Calculations on La3NdNi2Ti2O12 (P-1) with r²SCAN+U (remark: 4f moments left out) yield a magnetic moment of 0.00 μB/atom.
With DFT-r2SCAN, we obtain for La₃Al₁₂Sb₁₄ (#164) (no spin) a mean atomic volume of 30.2 A^3/atom.
Calculations on the (112) surface of CaCu2Ga8 (I4/mmm) with DFT-r2SCAN yield a surface formation energy of 0.89 J/m^2.
Calculations on NaLaSn3Te5 (R3m) (temperature: 600, bands: hse06, carriers: electrons, doping: 19) with r²SCAN's bands fitted to HSE06's (with spin-orbit coupling) yield a HSE06 band gap of the underlying bands, including spin–orbit coupling of 0.43 eV.
Calculations on the Y₂BiO₂(112) surface (#64) with r²SCAN+rVV10 yield an ionisation energy of 3.39 eV.
Calculations on InSnTaO₆ (#149) with DFT-r2SCAN yield a shear modulus of 115 GPa and a Young modulus of 294 GPa.
Calculations on NiBe₃ (#11) with linear response in r²SCAN yield a λe-ph of 0.39.
With DFT-r2SCAN, we obtain for the TiSi₂C₃(112̄0) surface (#160) a surface formation energy of 2.59 J/m^2.
Calculations on Ge₄Te₃Se (#160) with DFT-r2SCAN yield an EPC constant λ at an n-type doping level of 0.1 electrons/atom (r2SCAN) of 1.39, an α²F-weighted log-average phonon energy from r2SCAN with 0.1 excess electrons per atom of 7.0 meV, an anisotropic Tc at a doping of 0.1 electrons per atom (r2SCAN) of 9.6 K and a Tc at 0.1 e/atom electron doping (r2SCAN) of 9.5 K.
Calculations on Cs₂Mo₄O₁₃ (#146) with r²SCAN+U yield a shear modulus of 21 GPa and a Young modulus of 52 GPa.
With DFT-r2SCAN, we obtain for the cubic Hf₃N₄(110) surface (#220) a surface formation energy of 2.37 J/m^2.
Calculations on the SnSi₂O₆(100) surface (#15) with DFT-r2SCAN yield a surface formation energy of 1.05 J/m^2.
With r²SCAN+U, we obtain for V2W2O11 (P21/c) a magnetic moment of 0.00 μB/atom.
With DFT-PBEsol, we obtain for V2CTe (P63/mmc) a bulk modulus of 164 GPa.
With r²SCAN+rVV10, we obtain for PbBi₃ (#164) (no spin) an E_f of 0.06 eV per atom.
With SCAN, we obtain for calcium ferrite-type SrSc₂O₄ a mean atomic volume of 12.4 A^3/atom.